DFT results

zinc-blende Si0.5Ge0.5 in F-43m, vacancy–O defect pair (V_Ge–O_i), atomically ordered alloy, net magnetization 1 μB/cell (q = -1), 0 μB/cell (q = -2) by DD-r2SCAN (remark: the same atoms are lower as another defect; such values missed their lab check) → reorganization energy in charge state -1, from the optimized geometry of charge state -2 0.15 eV, dimensionless Huang–Rhys coupling constant S for the defect relaxing in charge state -1 from its charge -2 geometry 9.8, ħΩ (charge -1, -1/-2 configuration coordinate) 15 meV, reorganization energy in charge state -2, from the optimized geometry of charge state -1 0.15 eV, dimensionless Huang–Rhys coupling constant S for the defect relaxing in charge state -2 from its charge -1 geometry 9.9, ħΩ (charge -2, -1/-2 configuration coordinate) 15 meV
AlN, substitutional Os impurity at the Al site (Os_Al), N↑ − N↓ equivalent to 2 μB at q = -1 and 3 μB at q = -2 by DD-r2SCAN (remark: a lower electronic state was found; such values missed their lab check) → reorganization energy in charge state -1, from the optimized geometry of charge state -2 1.01 eV, dimensionless Huang–Rhys coupling constant S for the defect relaxing in charge state -1 from its charge -2 geometry 68, ħΩ (charge -1, -1/-2 configuration coordinate) 12 meV, reorganization energy in charge state -2, from the optimized geometry of charge state -1 1.37 eV, dimensionless Huang–Rhys coupling constant S for the defect relaxing in charge state -2 from its charge -1 geometry 76, ħΩ (charge -2, -1/-2 configuration coordinate) 16 meV
bixbyite In2O3 in Ia-3, N on O's site next to interstitial H, net spin 1 μB at charge +1 and 0 μB at charge 0, in a metastable form at charge +1 by DD-r2SCAN (remark: one charge is never the lowest (negative U); such values missed their lab check) → reorganization energy in charge state +1, from the optimized geometry of charge state 0 0.85 eV, dimensionless Huang–Rhys coupling constant S for the defect relaxing in charge state +1 from its charge 0 geometry 25, ħΩ (charge +1, +1/0 configuration coordinate) 29 meV, reorganization energy in charge state 0, from the optimized geometry of charge state +1 1.08 eV, dimensionless Huang–Rhys coupling constant S for the defect relaxing in charge state 0 from its charge +1 geometry 28, ħΩ (charge 0, +1/0 configuration coordinate) 34 meV
MgO, substitutional Hg impurity at the Mg site (Hg_Mg), N↑ − N↓ equivalent to 2 μB at q = +2 and 1 μB at q = +1 by HISS (remark: such values missed their lab check) → reorganization energy in charge state +2, from the optimized geometry of charge state +1 1.06 eV, dimensionless Huang–Rhys coupling constant S for the defect relaxing in charge state +2 from its charge +1 geometry 16, ħΩ (charge +2, +2/+1 configuration coordinate) 57 meV, reorganization energy in charge state +1, from the optimized geometry of charge state +2 1.18 eV, dimensionless Huang–Rhys coupling constant S for the defect relaxing in charge state +1 from its charge +2 geometry 17, ħΩ (charge +1, +2/+1 configuration coordinate) 61 meV
cubic ordered AlSb0.125As0.875 in F-43m, substitutional Cr impurity at the Al site (Cr_Al), ordered alloy, 16e site, 3 As + 1 Sb neighbours at a mean 2.49 Å by r2SCAN with HSE06 band edges (remark: unreliable, as a larger cell changes the relaxation energy greatly; this method missed its lab check on levels) → dFC (hole capture, initial charge state -1) 0.13 eV, avg. phonon energy (h⁺ capture at q = -1) 33 meV
ordered Hf0.5Zr0.5O2 in Pc, substitutional N impurity at the O site (N_O), at an O site coordinated by 2 Hf and 2 Zr (mean distance 2.19 Å), magnetic moment 1 μB in charge state +4 and 0 μB in charge state +3 by DD-r2SCAN (remark: it has rearranged away from the named sites; one charge is never the lowest (negative U); such values missed their lab check) → reorganization energy in charge state +4, from the optimized geometry of charge state +3 1.42 eV, dimensionless Huang–Rhys coupling constant S for the defect relaxing in charge state +4 from its charge +3 geometry 39, ħΩ (charge +4, +4/+3 configuration coordinate) 32 meV, reorganization energy in charge state +3, from the optimized geometry of charge state +4 1.53 eV, dimensionless Huang–Rhys coupling constant S for the defect relaxing in charge state +3 from its charge +4 geometry 40, ħΩ (charge +3, +4/+3 configuration coordinate) 34 meV
α-Al2O3 in R-3c, interstitial Al, net spin 1 μB at charge +2 and 0 μB at charge +1 by HSE (remark: one charge is never the lowest (negative U); such values missed their lab check) → reorganization energy in charge state +2, from the optimized geometry of charge state +1 1.90 eV, dimensionless Huang–Rhys coupling constant S for the defect relaxing in charge state +2 from its charge +1 geometry 28, ħΩ (charge +2, +2/+1 configuration coordinate) 62 meV, reorganization energy in charge state +1, from the optimized geometry of charge state +2 1.72 eV, dimensionless Huang–Rhys coupling constant S for the defect relaxing in charge state +1 from its charge +2 geometry 25, ħΩ (charge +1, +2/+1 configuration coordinate) 62 meV
4H-SiC, Si–O defect pair (Si_C–O_i), k configuration on the C sublattice, M(q = +3) = 1 μ_B, M(q = +2) = 0 μ_B by DD-r2SCAN (remark: one charge is never the lowest (negative U); such values missed their lab check) → reorganization energy in charge state +3, from the optimized geometry of charge state +2 0.50 eV, dimensionless Huang–Rhys coupling constant S for the defect relaxing in charge state +3 from its charge +2 geometry 10, ħΩ (charge +3, +3/+2 configuration coordinate) 42 meV, reorganization energy in charge state +2, from the optimized geometry of charge state +3 0.56 eV, dimensionless Huang–Rhys coupling constant S for the defect relaxing in charge state +2 from its charge +3 geometry 11, ħΩ (charge +2, +3/+2 configuration coordinate) 44 meV
2H-MoTe2 in P63/mmc, Rh on Mo's site by HSE (remark: unreliable, as a larger cell changes the relaxation energy greatly) → dFC (hole capture, initial charge state -1) 0.15 eV, avg. phonon energy (h⁺ capture at q = -1) 13 meV
ferroelectric orthorhombic HfO2, substitutional Al impurity at the Hf site (Al_Hf), N↑ − N↓ equivalent to 1 μB at q = 0 and 0 μB at q = -1 by r²SCAN (remark: the same atoms are lower as another defect; from an extrapolated curve; such values missed their lab check) → reorganization energy in charge state 0, from the optimized geometry of charge state -1 0.93 eV, dimensionless Huang–Rhys coupling constant S for the defect relaxing in charge state 0 from its charge -1 geometry 28
beta-Ga2O3, Fe–H defect pair (Fe_Ga–H_i), Ga site in a shell of 6 O, mean radius 2.00 Å, charge states +2 and +1 with net moments of 4 μB and 5 μB respectively by DD-r2SCAN (remark: the pair isn't bound at some charges; from an extrapolated curve; such values missed their lab check) → reorganization energy in charge state +2, from the optimized geometry of charge state +1 0.93 eV, dimensionless Huang–Rhys coupling constant S for the defect relaxing in charge state +2 from its charge +1 geometry 19
GaAs, O–vacancy defect pair (O_As–V_As), spin-polarized, total moment 1 μB at charge state +1 and 0 μB at charge state 0, not the lowest-energy structure but a metastable one at charge state +1 by r²SCAN (remark: one charge is never the lowest (negative U); such values missed their lab check) → reorganization energy in charge state 0, from the optimized geometry of charge state +1 0.29 eV
cubic diamond (C), substitutional Au impurity (Au_C), N↑ − N↓ equivalent to 1 μB at q = +2 and 2 μB at q = +1 by HISS (remark: the spin is unsure; such values missed their lab check) → reorganization energy in charge state +2, from the optimized geometry of charge state +1 0.23 eV, dimensionless Huang–Rhys coupling constant S for the defect relaxing in charge state +2 from its charge +1 geometry 7.9, ħΩ (charge +2, +2/+1 configuration coordinate) 30 meV, reorganization energy in charge state +1, from the optimized geometry of charge state +2 0.21 eV, dimensionless Huang–Rhys coupling constant S for the defect relaxing in charge state +1 from its charge +2 geometry 7.3, ħΩ (charge +1, +2/+1 configuration coordinate) 29 meV
ZnO, substitutional Ru impurity at the Zn site (Ru_Zn), N↑ − N↓ equivalent to 5 μB at q = +1 and 4 μB at q = 0 by r²SCAN (remark: one charge would lose its carrier to a band; from an extrapolated curve; such values missed their lab check) → reorganization energy in charge state 0, from the optimized geometry of charge state +1 0.81 eV, dimensionless Huang–Rhys coupling constant S for the defect relaxing in charge state 0 from its charge +1 geometry 36
rutile TiO2, substitutional Rh impurity at the Ti site (Rh_Ti), spin moment 2 μB at q = +1, 1 μB at q = 0, metastable structure at q = +1 and 0 by r²SCAN (remark: depends on the cell's size; such values missed their lab check) → reorganization energy in charge state +1, from the optimized geometry of charge state 0 0.54 eV, dimensionless Huang–Rhys coupling constant S for the defect relaxing in charge state +1 from its charge 0 geometry 10, ħΩ (charge +1, +1/0 configuration coordinate) 39 meV, reorganization energy in charge state 0, from the optimized geometry of charge state +1 0.57 eV, dimensionless Huang–Rhys coupling constant S for the defect relaxing in charge state 0 from its charge +1 geometry 11, ħΩ (charge 0, +1/0 configuration coordinate) 40 meV
rutile SnO2 in P4_2/mnm, substitutional Cd impurity at the Sn site (Cd_Sn), spin-polarized, total moment 3 μB at charge state +1 and 2 μB at charge state 0, not the lowest-energy structure but a metastable one at charge state 0 by HSE (remark: such values missed their lab check) → reorganization energy in charge state +1, from the optimized geometry of charge state 0 0.59 eV, dimensionless Huang–Rhys coupling constant S for the defect relaxing in charge state +1 from its charge 0 geometry 11, ħΩ (charge +1, +1/0 configuration coordinate) 41 meV, reorganization energy in charge state 0, from the optimized geometry of charge state +1 0.65 eV, dimensionless Huang–Rhys coupling constant S for the defect relaxing in charge state 0 from its charge +1 geometry 12, ħΩ (charge 0, +1/0 configuration coordinate) 45 meV